- K3NaHg2F9 in P-3m1, trigonal: r²SCAN states at Fermi level with spin-orbit coupling 0.17 per eV per atom
- Ba2Ir3 in Cmce, orthorhombic: r²SCAN states at Fermi level with spin-orbit coupling 0.60 per eV per atom
- Ti6InSb in Amm2, orthorhombic: r²SCAN states at Fermi level with spin-orbit coupling 0.59 per eV per atom
- Y2Te in Pnma, orthorhombic: r2SCAN+rVV10 states at Fermi level with spin-orbit coupling 0.70 per eV per atom
- TaMn4Rh in F-43m, cubic: r²SCAN states at Fermi level with spin-orbit coupling 0.56 per eV per atom, cohesive energy with spin-orbit coupling 4.34 eV/atom
- CrMnPtGa in F-43m, cubic: r²SCAN states at Fermi level with spin-orbit coupling 0.70 per eV per atom
- Y5PtAg4 in P4/mmm: r²SCAN states at Fermi level with spin-orbit coupling 0.60 per eV per atom
- LaYPt2Si2 in P-3m1: r²SCAN states at Fermi level with spin-orbit coupling 0.68 per eV per atom, cohesive energy with spin-orbit coupling 5.82 eV/atom
- Sr2Pd4CuSn3 in P-4m2: r²SCAN states at Fermi level with spin-orbit coupling 0.47 per eV per atom
- Ag3Au5 in Pmm2, orthorhombic: r²SCAN states at Fermi level with spin-orbit coupling 0.29 per eV per atom
- HfNi2B4 in Immm, orthorhombic: r²SCAN states at Fermi level with spin-orbit coupling 0.40 per eV per atom, cohesive energy with spin-orbit coupling 6.20 eV/atom
- ZrNiPt in Cmcm, orthorhombic: r²SCAN states at Fermi level with spin-orbit coupling 0.67 per eV per atom, cohesive energy with spin-orbit coupling 5.91 eV/atom